Relaxed structures from a DFT study of these cases:
- P on Si's site with added H near the interface of nitrided SiO2 on the polar faces of 4H-SiC
- P on Si's site near the interface of nitrided SiO2 on the polar faces of 4H-SiC

They can include metastable forms and reference structures, such as a clean host or a free molecule. Learned potentials proposed many of the starting structures, and made any amorphous part.

A periodic cell (C83H4N13O62PSi121, charge +2), relaxed in r2SCAN:
284
Lattice="11.0972 0 0 -0.4268 11.089 0 -0.4669 -0.38 26.8402" pbc="T T T"
C 7.972 0.715 0.543
C 2.011 2.071 0.712
C 6.329 6.524 0.749
C 3.271 7.3 0.689
C 0.195 7.964 0.674
C 10.115 2.953 0.79
N 4.99 1.389 0.925
C 1.201 5.071 0.861
N 8.361 8.801 0.887
N 5.393 9.579 0.866
N 2.436 10.264 0.945
N 10.53 10.986 0.898
N 7.075 3.618 0.967
N 4.176 4.295 0.975
N 9.235 5.838 1.003
Si 7.091 10.023 1.24
Si 1.563 0.339 1.345
Si 9.714 1.151 1.293
Si 6.667 1.913 1.337
Si 3.741 2.599 1.346
Si 5.014 7.863 1.261
Si 1.979 8.564 1.319
Si 10.034 9.303 1.279
Si 4.127 10.769 1.347
Si 0.748 3.344 1.41
Si 8.758 4.148 1.408
Si 5.825 4.788 1.424
Si 2.929 5.528 1.415
Si -0.173 6.267 1.444
Si 8.035 7.09 1.39
C 1.565 0.392 3.25
C 9.67 1.149 3.211
C 6.694 1.869 3.244
C 4.98 7.783 3.192
C 1.978 8.512 3.231
C 10.113 9.257 3.208
C 7.116 10.041 3.183
C 4.131 10.743 3.247
C 3.697 2.602 3.259
C 0.726 3.351 3.292
C 8.807 4.102 3.284
C 5.837 4.837 3.302
C 2.866 5.575 3.294
C -0.135 6.311 3.303
C 7.965 7.071 3.274
Si 6.685 8.31 3.846
Si 3.699 9.014 3.849
Si 8.824 10.501 3.832
Si 6.266 0.15 3.865
Si 3.277 0.877 3.869
Si 0.284 1.617 3.864
Si 8.392 2.368 3.873
Si 5.41 3.1 3.888
Si 2.439 3.841 3.893
Si 10.516 4.59 3.882
Si 7.536 5.344 3.905
Si 4.568 6.075 3.892
Si 1.574 6.8 3.892
Si 9.673 7.558 3.889
Si 0.709 9.753 3.862
C 6.268 0.146 5.78
C 3.288 0.873 5.784
C 0.29 1.628 5.782
C 8.399 2.367 5.78
C 5.408 3.098 5.803
C 2.426 3.842 5.802
C 10.498 4.617 5.76
C 7.528 5.341 5.797
C 4.561 6.072 5.79
C 1.571 6.803 5.795
C 9.67 7.566 5.786
C 6.681 8.295 5.766
C 3.702 9.01 5.771
C 0.72 9.759 5.787
C 8.826 10.498 5.751
Si 0.675 3.393 6.31
Si 1.585 0.396 6.358
Si 9.675 1.123 6.379
Si 6.698 1.865 6.4
Si 3.702 2.593 6.372
Si 8.799 4.107 6.385
Si 5.828 4.835 6.412
Si 2.862 5.577 6.4
Si -0.153 6.338 6.388
Si 7.962 7.066 6.405
Si 4.987 7.79 6.407
Si 2.002 8.522 6.405
Si 10.104 9.281 6.402
Si 7.122 10.006 6.395
Si 4.145 10.725 6.397
C 0.513 3.56 8.168
C 1.629 0.38 8.307
C 9.7 1.121 8.271
C 6.718 1.867 8.302
C 3.721 2.554 8.318
C 8.777 4.119 8.268
C 5.814 4.812 8.312
C 2.862 5.554 8.292
C -0.166 6.365 8.275
C 7.968 7.058 8.307
C 4.99 7.772 8.309
C 2.002 8.501 8.317
C 10.127 9.297 8.308
C 7.133 9.999 8.3
C 4.159 10.709 8.316
H 1.333 2.847 8.41
Si 7.997 0.621 8.942
Si 10.005 2.867 8.858
Si 7.107 3.605 8.941
Si 1.129 5.193 8.882
Si 9.247 5.827 8.931
Si 6.265 6.546 8.949
Si 8.414 8.781 8.944
Si -0.134 -0.089 8.969
Si 5.078 1.305 8.972
Si 4.129 4.346 8.982
Si 3.298 7.271 8.964
Si 0.279 8.05 8.957
Si 5.444 9.474 8.954
Si 2.495 10.159 8.99
P 2.354 1.768 9.052
C 2.108 2.011 10.737
C 10.094 2.829 10.701
C 1.173 5.105 10.736
C 8.007 0.626 10.837
C 7.146 3.591 10.834
C 9.277 5.8 10.833
C 6.282 6.537 10.844
C 8.425 8.775 10.839
C -0.094 -0.101 10.858
C 5.024 1.348 10.851
C 4.155 4.319 10.873
C 3.291 7.256 10.868
C 0.289 8.015 10.864
C 5.43 9.473 10.855
C 2.447 10.203 10.884
Si 0.722 3.349 11.123
Si 8.872 4.067 11.446
Si 9.719 1.139 11.457
Si 6.733 1.867 11.467
Si 3.779 2.601 11.511
Si 5.885 4.821 11.501
Si 2.852 5.535 11.511
Si -0.121 6.275 11.499
Si 7.997 7.044 11.45
Si 4.999 7.74 11.513
Si 1.995 8.467 11.514
Si 10.123 9.265 11.499
Si 7.135 9.99 11.476
Si 4.168 10.704 11.499
Si 1.596 0.324 11.559
C 0.785 3.283 12.843
C 9.745 1.16 13.344
C 6.707 1.873 13.327
C 8.012 7.048 13.309
C 3.712 2.592 13.387
C 8.924 4.036 13.354
C 5.923 4.82 13.405
C 2.839 5.489 13.434
C -0.109 6.235 13.441
C 4.983 7.71 13.428
C 1.983 8.467 13.386
C 10.127 9.3 13.399
C 7.127 9.998 13.357
C 4.158 10.697 13.374
C 1.615 0.395 13.506
Si 0.377 1.818 13.9
Si 8.428 2.349 13.948
Si 2.238 3.722 13.892
Si -0.349 4.365 13.88
Si 7.684 5.322 13.941
Si 6.278 0.149 13.979
Si 3.36 0.868 14.036
Si 5.455 3.119 14.022
Si 9.688 7.568 13.979
Si 6.715 8.251 13.994
Si 3.699 8.965 13.956
Si 8.819 10.541 13.97
Si 4.568 5.951 14.075
Si 1.582 6.717 14.109
Si 0.731 9.715 14.101
C 0.755 3.285 15.169
O 7.975 5.435 15.547
H 6.723 8.244 15.473
O 8.415 2.186 15.58
O 3.496 8.934 15.572
O 8.572 10.738 15.596
N 6.322 0.408 15.711
O 3.657 0.961 15.65
O 4.555 5.666 15.704
N 9.516 7.764 15.68
N 5.392 3.097 15.768
N 0.749 9.413 15.835
N 1.649 6.781 15.874
Si 7.945 0.753 16.228
Si 5.076 1.459 16.328
H 0.724 3.273 16.256
Si 2.148 8.423 16.326
Si 9.006 6.304 16.453
O 10.383 5.428 16.69
Si -0.617 8.767 16.724
Si 5.022 4.493 16.761
Si 0.628 6.239 17.201
O 6.138 5.176 17.718
O 0.042 7.67 17.731
O 7.93 0.874 17.799
O 3.918 3.923 17.837
O 8.241 6.759 17.765
O 2.609 8.4 17.844
O 9.762 9.681 17.84
O 4.92 1.519 17.935
Si 6.886 6.351 18.544
O 1.172 5.641 18.62
O 5.973 7.68 18.691
O 0.289 0.637 18.831
Si 3.998 2.589 18.779
O 2.521 1.977 18.973
Si 10.016 10.462 19.236
Si 7.627 0.383 19.308
O 6.03 10.342 19.33
Si 2.481 8.844 19.385
O 2.083 10.41 19.372
Si 1.728 0.727 19.581
O 9.008 -0.255 19.806
Si 5.548 8.835 19.752
O 7.443 5.806 19.947
Si 0.692 6.363 20.044
O 3.96 8.766 20.012
O 10.151 6.208 20.122
O 1.438 7.824 20.104
O 7.419 1.734 20.16
O 4.63 2.826 20.232
O -0.37 9.792 20.566
Si 8.813 5.52 20.767
O 8.933 3.894 20.884
O 6.249 8.443 21.147
O 1.423 0.848 21.18
Si 7.925 2.712 21.364
O 1.204 5.635 21.4
Si 5.129 2.624 21.756
Si 0.211 10.659 21.837
O 6.552 3.384 21.926
O 5.422 1.074 22.152
O 8.575 6.152 22.225
O 7.579 10.44 22.171
O 8.662 1.841 22.518
Si 6.601 9.21 22.509
O 10.524 0.029 22.778
O 3.983 3.129 22.763
O 1.26 9.89 22.807
Si 8.973 0.328 23.007
Si 1.299 5.78 23.001
O 5.291 9.803 23.243
O 2.357 6.92 23.444
Si 5.265 0.233 23.526
Si 7.722 6.622 23.492
O 7.332 8.176 23.469
O 1.825 4.376 23.575
O 6.387 5.718 23.662
O -0.097 6.14 23.727
O 3.708 0.225 23.879
Si 3.184 3.666 24.047
Si 2.028 10.353 24.163
O 8.628 0.018 24.581
O 4.585 7.324 24.735
O 6.129 0.863 24.772
O 4.197 4.683 24.798
Si 5.294 5.865 24.829
O 8.625 6.536 24.813
Si 2.985 7.526 24.792
O 2.561 9.058 24.951
O 1.496 0.129 25.133
O 2.65 2.535 25.081
Si 10.12 6.062 25.078
O -0.065 2.163 25.203
O 8.252 2.381 25.349
Si 7.59 0.875 25.494
O 9.981 4.481 25.463
Si 1.414 1.656 25.664
Si 9.723 2.922 25.8
O 2.502 6.701 26.121
O -0.297 7.158 26.111
O 6.137 5.855 26.21
H 0.781 4.694 26.61

A periodic cell (C83H4N13O62PSi121, charge +2), relaxed in r2SCAN:
284
Lattice="11.0972 0 0 -0.4268 11.089 0 -0.4669 -0.38 26.8402" pbc="T T T"
C 7.977 0.69 0.536
C 2.021 2.046 0.707
C 3.281 7.275 0.688
C 0.204 7.934 0.681
C 10.124 2.927 0.79
C 6.339 6.5 0.751
N 5 1.364 0.923
C 1.211 5.044 0.863
N 8.37 8.773 0.887
N 5.401 9.553 0.863
N 2.448 10.233 0.936
N 10.537 10.956 0.892
N 7.09 3.595 0.977
N 4.189 4.271 0.975
N 9.246 5.81 1.012
Si 7.098 9.997 1.236
Si 1.573 0.308 1.333
Si 9.718 1.122 1.283
Si 6.676 1.888 1.338
Si 3.751 2.574 1.344
Si 5.024 7.838 1.262
Si 1.99 8.536 1.319
Si 10.042 9.274 1.28
Si 4.135 10.743 1.343
Si 0.758 3.316 1.409
Si 8.773 4.121 1.419
Si 5.838 4.764 1.428
Si 2.941 5.503 1.412
Si 8.045 7.063 1.394
Si -0.163 6.235 1.455
C 1.576 0.357 3.233
C 9.671 1.116 3.197
C 6.702 1.844 3.242
C 4.989 7.759 3.194
C 1.989 8.483 3.228
C 10.121 9.224 3.208
C 7.122 10.014 3.179
C 4.138 10.719 3.243
C 3.707 2.577 3.256
C 0.739 3.315 3.291
C 8.827 4.074 3.3
C 5.85 4.814 3.305
C 2.878 5.551 3.292
C -0.123 6.272 3.319
C 7.976 7.043 3.279
Si 0.288 1.571 3.837
Si 6.695 8.284 3.846
Si 3.708 8.992 3.848
Si 8.829 10.47 3.826
Si 6.272 0.126 3.864
Si 3.283 0.853 3.867
Si 8.4 2.338 3.874
Si 5.419 3.076 3.888
Si 2.451 3.816 3.889
Si 10.542 4.545 3.908
Si 7.551 5.316 3.913
Si 4.58 6.051 3.893
Si 1.587 6.775 3.892
Si 9.685 7.524 3.894
Si 0.718 9.723 3.855
C 0.283 1.551 5.73
C 8.826 10.461 5.745
C 6.272 0.128 5.777
C 3.285 0.858 5.778
C 8.406 2.34 5.78
C 5.419 3.081 5.797
C 2.437 3.821 5.796
C 10.554 4.545 5.816
C 7.552 5.311 5.806
C 4.572 6.052 5.796
C 1.585 6.784 5.797
C 9.688 7.52 5.795
C 6.693 8.269 5.767
C 3.71 8.994 5.77
C 0.725 9.721 5.775
Si 0.724 3.254 6.293
Si 1.582 0.351 6.357
Si 9.672 1.087 6.368
Si 6.7 1.848 6.404
Si 3.714 2.583 6.38
Si 8.826 4.072 6.395
Si 5.844 4.814 6.413
Si 2.867 5.563 6.391
Si -0.122 6.294 6.391
Si 7.974 7.038 6.41
Si 4.995 7.777 6.403
Si 2.011 8.507 6.408
Si 10.11 9.248 6.392
Si 7.122 9.986 6.393
Si 4.143 10.717 6.397
C 0.753 3.071 8.202
C 1.605 0.371 8.287
C 9.68 1.099 8.261
C 6.695 1.869 8.302
C 3.667 2.581 8.302
H 1.312 4.018 8.263
C 8.842 4.095 8.277
C 5.832 4.811 8.312
C 2.893 5.599 8.3
C -0.148 6.348 8.29
C 7.983 7.043 8.314
C 5.011 7.788 8.305
C 2.007 8.522 8.323
C 10.113 9.282 8.297
C 7.128 9.996 8.296
C 4.144 10.727 8.306
Si -0.139 -0.097 8.946
Si 7.974 0.625 8.935
Si 5.005 1.351 8.948
P 2.059 1.99 8.88
Si 10.053 2.813 8.873
Si 7.128 3.594 8.942
Si 8.404 8.777 8.946
Si 4.136 4.339 8.978
Si 9.257 5.812 8.954
Si 6.274 6.547 8.953
Si 3.331 7.337 8.973
Si 0.28 8.09 8.967
Si 5.434 9.503 8.951
Si 2.459 10.223 8.967
Si 1.245 5.52 9.061
C 2.036 2.084 10.673
C 10.085 2.853 10.708
C -0.113 -0.082 10.841
C 7.99 0.647 10.831
C 4.993 1.377 10.834
C 7.139 3.61 10.833
C 1.172 5.165 10.804
C 9.274 5.816 10.849
C 6.275 6.556 10.847
C 8.414 8.792 10.838
C 4.144 4.344 10.87
C 3.289 7.293 10.876
C 0.278 8.044 10.872
C 5.419 9.499 10.85
C 2.428 10.245 10.868
Si 0.719 3.362 11.132
Si 1.582 0.388 11.512
Si 9.705 1.157 11.451
Si 6.705 1.886 11.455
Si 3.722 2.614 11.467
Si 8.861 4.08 11.455
Si 5.875 4.837 11.5
Si 2.876 5.571 11.547
Si -0.146 6.321 11.546
Si 7.986 7.065 11.457
Si 4.999 7.771 11.518
Si 1.988 8.514 11.513
Si 10.109 9.299 11.499
Si 7.122 10.014 11.471
Si 4.148 10.736 11.481
C 0.758 3.343 12.853
C 9.729 1.189 13.338
C 6.687 1.898 13.316
C 8 7.074 13.315
C 3.686 2.62 13.361
C 8.909 4.062 13.362
C 5.91 4.846 13.404
C 4.974 7.74 13.432
C 1.972 8.503 13.384
C 10.113 9.331 13.397
C 7.114 10.026 13.352
C 4.142 10.726 13.359
C 1.597 0.434 13.48
C 2.835 5.522 13.454
C -0.125 6.273 13.468
Si 0.363 1.854 13.89
Si 8.407 2.373 13.944
Si 2.222 3.75 13.896
Si -0.366 4.396 13.903
Si 7.67 5.347 13.945
Si 6.259 0.176 13.967
Si 3.339 0.899 14.015
Si 5.428 3.141 14.006
Si 9.672 7.605 13.988
Si 6.704 8.283 13.997
Si 3.688 9.001 13.952
Si 8.805 10.572 13.965
Si 4.566 5.982 14.088
Si 1.574 6.756 14.117
Si 0.718 9.757 14.09
C 0.742 3.31 15.179
O 7.969 5.465 15.55
H 6.715 8.278 15.475
O 3.634 0.986 15.632
O 8.39 2.206 15.577
O 3.487 8.973 15.568
O 8.555 10.762 15.591
N 6.3 0.428 15.701
O 4.562 5.698 15.716
N 9.498 7.8 15.687
N 5.365 3.118 15.755
N 0.735 9.451 15.827
N 1.647 6.823 15.879
Si 7.922 0.771 16.222
Si 5.052 1.479 16.314
H 0.72 3.28 16.266
Si 2.138 8.469 16.326
Si 8.999 6.334 16.455
O 10.381 5.464 16.684
Si -0.626 8.802 16.722
Si 5.018 4.51 16.76
Si 0.623 6.276 17.2
O 6.145 5.176 17.718
O 0.035 7.706 17.729
O 7.909 0.882 17.794
O 3.917 3.943 17.842
O 8.24 6.775 17.775
O 2.594 8.458 17.845
O 9.751 9.715 17.837
O 4.901 1.532 17.922
Si 6.887 6.353 18.548
O 1.171 5.671 18.614
O 5.968 7.678 18.695
O 0.303 0.653 18.83
Si 3.999 2.607 18.781
O 2.521 2.006 18.996
Si 10.018 10.488 19.235
Si 7.623 0.395 19.307
O 6.039 10.341 19.34
Si 2.479 8.869 19.395
O 2.098 10.438 19.415
Si 1.731 0.752 19.599
O 9.015 -0.215 19.808
Si 5.549 8.835 19.757
O 7.446 5.805 19.95
Si 0.693 6.38 20.044
O 3.961 8.769 20.013
O 10.153 6.216 20.123
O 1.437 7.842 20.105
O 7.41 1.747 20.157
O 4.648 2.834 20.229
O -0.372 9.807 20.561
Si 8.817 5.522 20.768
O 8.939 3.896 20.888
O 1.403 0.87 21.195
O 6.245 8.433 21.151
Si 7.929 2.714 21.364
O 1.208 5.644 21.395
Si 5.139 2.622 21.754
Si 0.209 10.663 21.839
O 6.56 3.384 21.938
O 5.433 1.07 22.147
O 8.582 6.153 22.228
O 7.584 10.428 22.163
O 8.668 1.831 22.511
Si 6.603 9.201 22.511
O 10.524 0.013 22.791
O 3.989 3.118 22.76
O 1.267 9.888 22.794
Si 8.972 0.317 23.003
Si 1.305 5.774 22.998
O 5.297 9.8 23.246
O 2.365 6.91 23.444
Si 5.269 0.231 23.521
Si 7.729 6.617 23.496
O 7.335 8.17 23.475
O 1.831 4.365 23.563
O 6.396 5.709 23.665
O -0.089 6.127 23.73
O 3.71 0.223 23.867
Si 3.188 3.656 24.042
Si 2.036 10.344 24.152
O 8.62 0.004 24.574
O 4.595 7.311 24.74
O 6.126 0.862 24.771
O 4.2 4.673 24.795
Si 5.301 5.851 24.831
O 8.634 6.527 24.817
Si 2.995 7.517 24.791
O 2.574 9.051 24.938
O 1.503 0.115 25.127
O 2.651 2.527 25.077
Si 10.126 6.044 25.08
O -0.06 2.147 25.203
O 8.256 2.365 25.351
Si 7.588 0.86 25.492
O 9.984 4.463 25.464
Si 1.421 1.641 25.66
Si 9.727 2.904 25.801
O 2.508 6.692 26.119
O -0.288 7.129 26.121
O 6.144 5.832 26.212
H 0.786 4.672 26.613

A periodic cell (C83H4N13O62PSi121, charge +2), relaxed in r2SCAN:
284
Lattice="11.0972 0 0 -0.4268 11.089 0 -0.4669 -0.38 26.8402" pbc="T T T"
C 7.98 0.692 0.54
C 2.021 2.049 0.707
C 6.341 6.501 0.75
C 3.282 7.278 0.687
C 0.204 7.937 0.681
C 10.125 2.93 0.791
N 5.002 1.366 0.921
C 1.213 5.048 0.863
N 8.371 8.774 0.887
N 5.405 9.554 0.858
N 2.445 10.238 0.938
N 10.535 10.959 0.891
N 7.092 3.596 0.976
N 4.191 4.272 0.975
N 9.248 5.812 1.013
Si 7.101 9.999 1.236
Si 1.568 0.312 1.333
Si 9.721 1.126 1.29
Si 6.679 1.89 1.337
Si 3.752 2.576 1.341
Si 5.027 7.84 1.259
Si 1.989 8.539 1.319
Si 10.042 9.277 1.281
Si 4.138 10.743 1.336
Si 0.759 3.32 1.409
Si 8.776 4.124 1.421
Si 5.84 4.766 1.425
Si 2.943 5.506 1.412
Si 8.046 7.065 1.394
Si -0.161 6.238 1.456
C 1.567 0.363 3.233
C 9.678 1.122 3.208
C 6.705 1.846 3.241
C 4.993 7.761 3.191
C 1.989 8.486 3.229
C 10.121 9.227 3.208
C 7.125 10.017 3.18
C 4.143 10.715 3.233
C 3.707 2.576 3.256
C 0.742 3.322 3.289
C 8.829 4.077 3.301
C 5.853 4.815 3.304
C 2.881 5.554 3.292
C -0.121 6.275 3.319
C 7.978 7.045 3.28
Si 3.278 0.839 3.843
Si 6.698 8.288 3.846
Si 3.71 8.991 3.844
Si 8.833 10.475 3.832
Si 6.274 0.128 3.861
Si 0.293 1.592 3.86
Si 8.403 2.342 3.877
Si 5.423 3.077 3.88
Si 2.448 3.821 3.886
Si 10.545 4.549 3.912
Si 7.555 5.317 3.912
Si 4.584 6.055 3.888
Si 1.589 6.776 3.896
Si 9.688 7.526 3.895
Si 0.715 9.726 3.856
C 3.274 0.82 5.74
C 6.271 0.13 5.776
C 0.293 1.595 5.768
C 8.406 2.343 5.782
C 5.415 3.078 5.798
C 2.448 3.821 5.793
C 10.552 4.555 5.811
C 7.553 5.311 5.807
C 4.583 6.059 5.791
C 1.59 6.78 5.802
C 9.69 7.523 5.793
C 6.696 8.275 5.768
C 3.711 8.99 5.767
C 0.72 9.724 5.775
C 8.833 10.471 5.751
Si 3.701 2.527 6.285
Si 1.566 0.358 6.357
Si 9.679 1.099 6.38
Si 6.704 1.849 6.402
Si 0.736 3.316 6.375
Si 8.831 4.073 6.399
Si 5.844 4.819 6.401
Si 2.887 5.564 6.391
Si -0.125 6.294 6.404
Si 7.98 7.043 6.406
Si 4.999 7.782 6.406
Si 2.008 8.508 6.406
Si 10.11 9.247 6.4
Si 7.127 9.992 6.394
Si 4.143 10.71 6.388
H 3.43 3.526 8.147
C 3.598 2.435 8.21
C 1.566 0.392 8.287
C 9.679 1.104 8.271
C 6.691 1.882 8.302
C 0.78 3.29 8.298
C 8.84 4.089 8.281
C 5.874 4.841 8.313
C 2.891 5.595 8.303
C -0.117 6.293 8.29
C 8 7.052 8.309
C 4.998 7.792 8.311
C 1.996 8.535 8.315
C 10.123 9.258 8.302
C 7.126 10.002 8.298
C 4.131 10.74 8.301
Si -0.153 -0.115 8.947
Si 7.976 0.633 8.939
Si 5.018 1.352 8.947
P 1.963 2.024 8.884
Si 10.078 2.824 8.88
Si 1.18 5.107 8.919
Si 9.278 5.807 8.943
Si 8.414 8.783 8.945
Si 5.426 9.509 8.949
Si 7.148 3.597 8.955
Si 6.306 6.596 8.957
Si 3.289 7.341 8.969
Si 0.291 8.023 8.96
Si 2.438 10.24 8.966
Si 4.257 4.658 9.111
C 2.029 2.087 10.677
C 10.081 2.845 10.722
C -0.116 -0.087 10.843
C 7.984 0.647 10.834
C 4.987 1.387 10.825
C 7.14 3.613 10.842
C 1.171 5.122 10.766
C 9.275 5.812 10.843
C 8.414 8.793 10.838
C 5.412 9.502 10.848
C 4.16 4.37 10.903
C 6.281 6.565 10.851
C 3.28 7.292 10.873
C 0.28 8.03 10.866
C 2.422 10.247 10.866
Si 0.712 3.361 11.159
Si 1.577 0.387 11.514
Si 9.702 1.153 11.457
Si 6.704 1.887 11.459
Si 3.714 2.614 11.457
Si 8.869 4.079 11.46
Si 5.904 4.85 11.531
Si 2.829 5.58 11.542
Si -0.124 6.296 11.512
Si 8 7.066 11.459
Si 4.99 7.774 11.517
Si 1.979 8.512 11.508
Si 10.114 9.288 11.495
Si 7.12 10.012 11.471
Si 4.14 10.738 11.476
C 0.75 3.326 12.876
C 9.726 1.182 13.346
C 6.683 1.897 13.317
C 8.002 7.072 13.316
C 3.685 2.624 13.351
C 8.908 4.06 13.37
C 5.914 4.849 13.419
C 4.971 7.739 13.43
C 1.97 8.501 13.381
C 10.114 9.325 13.396
C 7.11 10.022 13.351
C 4.139 10.728 13.354
C 1.594 0.431 13.483
C 2.827 5.519 13.451
C -0.122 6.263 13.455
Si 0.359 1.846 13.91
Si 8.407 2.369 13.947
Si 2.217 3.747 13.904
Si -0.365 4.392 13.913
Si 3.684 9.001 13.948
Si 6.256 0.173 13.966
Si 3.336 0.9 14.009
Si 5.426 3.141 14.007
Si 7.677 5.347 13.954
Si 9.679 7.598 13.983
Si 6.703 8.278 13.995
Si 8.803 10.564 13.967
Si 4.557 5.983 14.086
Si 1.568 6.753 14.115
Si 0.718 9.753 14.089
C 0.743 3.305 15.199
H 6.712 8.272 15.474
O 3.632 0.992 15.625
O 8.385 2.201 15.58
O 7.969 5.465 15.558
O 3.486 8.973 15.565
O 8.548 10.753 15.593
N 6.295 0.426 15.7
O 4.551 5.697 15.714
N 9.505 7.797 15.684
N 5.362 3.119 15.755
N 0.738 9.45 15.827
N 1.644 6.821 15.877
Si 7.917 0.765 16.223
Si 5.049 1.479 16.312
H 0.727 3.283 16.287
Si 2.139 8.465 16.324
Si 9 6.338 16.46
O 10.378 5.464 16.694
Si -0.623 8.801 16.721
Si 5.014 4.511 16.76
Si 0.623 6.275 17.201
O 6.142 5.182 17.714
O 0.038 7.706 17.73
O 7.904 0.877 17.794
O 3.916 3.944 17.844
O 8.234 6.787 17.774
O 2.6 8.445 17.842
O 9.755 9.716 17.835
O 4.897 1.531 17.92
Si 6.883 6.357 18.547
O 1.172 5.67 18.615
O 5.959 7.678 18.699
O 0.29 0.66 18.837
Si 3.994 2.605 18.779
O 2.515 2.004 18.988
Si 10.014 10.486 19.235
Si 7.618 0.39 19.307
O 6.029 10.343 19.34
Si 2.475 8.867 19.389
O 2.085 10.435 19.393
Si 1.725 0.751 19.593
O 9.006 -0.23 19.806
Si 5.541 8.837 19.759
O 7.444 5.804 19.946
Si 0.691 6.379 20.043
O 3.953 8.775 20.017
O 10.151 6.214 20.121
O 1.433 7.842 20.104
O 7.409 1.743 20.158
O 4.642 2.826 20.228
O -0.373 9.809 20.562
Si 8.815 5.521 20.765
O 8.936 3.895 20.885
O 1.413 0.865 21.192
O 6.241 8.437 21.153
Si 7.926 2.713 21.363
O 1.207 5.645 21.395
Si 5.136 2.621 21.753
Si 0.21 10.665 21.838
O 6.555 3.384 21.932
O 5.432 1.071 22.152
O 8.579 6.151 22.225
O 7.586 10.428 22.166
O 8.663 1.834 22.513
Si 6.604 9.203 22.512
O 10.526 0.023 22.788
O 3.985 3.12 22.758
O 1.265 9.889 22.797
Si 8.973 0.32 23.003
Si 1.303 5.775 22.998
O 5.299 9.801 23.25
O 2.365 6.911 23.443
Si 5.27 0.231 23.525
Si 7.728 6.616 23.494
O 7.335 8.169 23.473
O 1.828 4.367 23.564
O 6.394 5.708 23.663
O -0.09 6.13 23.73
O 3.712 0.222 23.873
Si 3.186 3.658 24.041
Si 2.035 10.345 24.154
O 8.624 0.007 24.575
O 4.594 7.312 24.739
O 6.129 0.861 24.775
O 4.2 4.673 24.794
Si 5.3 5.852 24.829
O 8.632 6.526 24.815
Si 2.995 7.517 24.791
O 2.572 9.05 24.941
O 1.502 0.116 25.128
O 2.651 2.528 25.076
Si 10.125 6.046 25.081
O -0.06 2.148 25.203
O 8.257 2.368 25.352
Si 7.592 0.862 25.494
O 9.986 4.465 25.465
Si 1.421 1.643 25.66
Si 9.728 2.906 25.803
O 2.509 6.692 26.119
O -0.289 7.133 26.12
O 6.144 5.832 26.21
H 0.788 4.676 26.612
